Computed values

- solid Al3(C5Me5)3H6, molecular crystal (Pna21, 4 f.u. per primitive cell): rev-vdW-DF2 mean Al-C bond length 2.280 Å, nearest H–H distance between neighbouring molecules 2.11 Å, min. intermol. C-H dist. 2.69 Å, nearest C–C distance between neighbouring molecules 3.48 Å